Relaxed structures from a DFT study of the aqueous cleavage of the Cd-Se bond of Cd(OH)(H2O)2-SeH (a cluster model of CdSe) by water; 3 further explicit waters, hydrolysis

They can include metastable forms and fragments. Learned potentials proposed many of the starting structures.

The reactants' complex (1 Cd, 14 H, 7 O and 1 Se atoms, singlet), relaxed in B3LYP-D4 in a continuum of water:
23
pbc="F F F"
O -0.572 -2.002 0.49
Cd 1.447 -0.891 1.041
O 1.726 -0.282 -1.234
O 0.465 0.965 1.596
Se 3.297 -2.424 1.917
O 0.623 2.178 -0.711
O -1.832 1.031 -1.404
O -0.662 -1.295 -2.168
O -2.013 0.206 1.262
H -1.25 -1.368 0.826
H 1.47 0.671 -1.215
H -0.995 -1.685 -2.99
H -1.016 1.565 -1.277
H 0.816 1.327 2.422
H 3.568 -1.568 3.086
H 0.981 3.078 -0.705
H 0.6 1.862 0.249
H -1.115 0.582 1.528
H -2.071 0.771 -0.486
H -0.651 -1.932 -0.49
H -1.175 -0.456 -2.015
H 0.983 -0.716 -1.714
H -2.624 0.383 1.991

The products' complex (1 Cd, 14 H, 7 O and 1 Se atoms, singlet), relaxed in B3LYP-D4 in a continuum of water:
23
pbc="F F F"
O -2.396 1.585 0.958
Cd -0.798 0.259 1.317
O -0.552 -1.482 -0.137
O 1.141 1.434 0.981
Se 2.405 -2.409 1.143
O 0.071 -0.99 2.994
O 2.225 0.197 -1.122
O -0.255 0.028 -2.361
O -1.938 1.995 -1.617
H -3.237 1.131 1.12
H 0.34 -1.842 0.099
H -0.45 -1.065 -1.032
H 1.601 1.044 0.181
H 0.969 2.364 0.762
H 1.99 -3.802 0.89
H 0.767 -1.553 2.552
H -0.568 -1.616 3.373
H 1.412 0.122 -1.673
H 2.318 -0.682 -0.698
H -0.872 0.782 -2.146
H -0.463 -0.252 -3.264
H -2.155 1.87 -0.64
H -1.556 2.883 -1.682

The products' complex (1 Cd, 14 H, 7 O and 1 Se atoms, singlet), relaxed in B3LYP-D4 in a continuum of water:
23
pbc="F F F"
O -2.084 -1.053 -0.288
Cd -0.008 0.185 0.044
O 0.74 -0.253 -2.189
O 2.182 0.939 0.527
Se 3.949 -1.471 -0.975
O 0.964 -1.907 0.44
O -1.148 2.028 -0.227
O -0.725 0.099 2.365
O -3.074 1.062 1.218
H -2.349 -1.055 -1.221
H 1.646 -0.596 -2.06
H 0.851 0.569 -2.693
H 2.788 0.324 0.038
H 2.352 1.817 0.149
H 3.692 -1.263 -2.414
H 1.836 -1.903 -0.034
H 0.45 -2.62 0.027
H -2.407 1.596 0.663
H -2.714 -0.444 0.16
H -0.768 -0.815 2.688
H -1.66 0.387 2.271
H -0.655 2.761 0.169
H -3.859 1.615 1.341

A reactant or product on its own (1 Cd, 6 H, 3 O and 1 Se atoms, singlet), relaxed in B3LYP-D4 in a continuum of water:
11
pbc="F F F"
O -1.978 -0.094 1.441
Cd -0.299 -0.751 0.345
O 1.043 1.238 0.693
O -1.027 0.287 -1.712
Se 1.343 -2.6 -0.281
H -2.199 -0.763 2.105
H 0.652 1.797 1.385
H 1.923 1.005 1.032
H -1.322 1.201 -1.564
H -0.291 0.363 -2.34
H 2.155 -1.682 -1.102

A reactant or product on its own (2 H and 1 Se atoms, singlet), relaxed in B3LYP-D4 in a continuum of water:
3
pbc="F F F"
Se 0.645 0.184 0.114
H -0.606 0.325 0.878
H -0.039 -0.509 -0.992
